Compound, Space group, System, Theory, Remark, Result
Ta4FeP, P4/mcc, -, SOGGA, -, density of states within about 0.4 eV of the Fermi level 0.829 states/eV per atom
PbSi7C3Ge5, "R3m, no. 160", -, AM05, -, density of states within about 0.4 eV of the Fermi level 0.123 states/eV per atom
Mn23C6, "Fm-3m, no. 225", at p = 1.5 GPa, PBEsol, doubtful, density of states within about 0.4 eV of the Fermi level 1.113 states/eV per atom; shear modulus (Hill average) 148.8 GPa; Young's modulus (Hill average) 377.6 GPa; elastic constant C11 472.0 GPa; elastic constant C12 172.9 GPa; elastic constant C44 148.3 GPa
CeFe2Mg3, "P6/mmm, no. 191", -, r2SCAN+SOC, doubtful, "density of states within about 0.4 eV of the Fermi level 1.317 states/eV per atom; largest spin moment on one atom 2.896 μB; largest orbital moment on one atom, in size 0.163 μB"
In2BiS4, "Imma, no. 74", +4.5% uniaxial strain parallel to [010], r²SCAN, "doubtful: the average over energy may be far from the value at the Fermi level itself, and can even change the other way", density of states within about 0.4 eV of the Fermi level 0.256 states/eV per atom
Ni4Mo3WS16, C2, -, BEEF-vdW, -, density of states within about 0.4 eV of the Fermi level 0.631 states/eV per atom
CaPtSn, "P2_13, no. 198", at the lattice parameters of SrPtSn, r²SCAN, -, density of states within about 0.4 eV of the Fermi level 0.461 states/eV per atom
TiSiGe, "P2/c, no. 13", "(010) biaxial strain, ε = -1.5%", optB88-vdW, -, density of states within about 0.4 eV of the Fermi level 0.380 states/eV per atom